Computed values

Within PBE+D3(BJ), neutral H in an interstitial position in trigonal Se [#152] (27-atom cell) (remark: doubtful: it relaxed to a cell whose proportions differ from the given one's by over 8%) is found to have a net spin magnetization integrated over the cell of 0.333 Bohr magnetons and a maximum atom-resolved spin moment of 0.079 Bohr magnetons.